Computed values

According to r²SCAN, PbS<sub>2</sub> (No. 140) has a mass density of 6.30 g/cm³, a formation energy ΔE<sub>cp</sub> relative to the most competing phases of 45 meV per atom and a cohesive energy of 3.31 eV per atom.

At the r²SCAN+rVV10 level, BaRhN (No. 194) (treated as non-magnetic) shows an atomic volume of 25.5 Å³/atom.

According to r²SCAN, FeCo2B (Pnma) has a net magnetization of 1.39 Bohr magnetons per atom.

According to HSE06+D3, NOBr (Cm) has an enthalpy of formation of 0.16 eV per atom.